DFT results

Formula; Symmetry; Case; Theory; Formation energy per atom [eV per atom]
TaV; Cmmm; no spin; r2SCAN; 0.1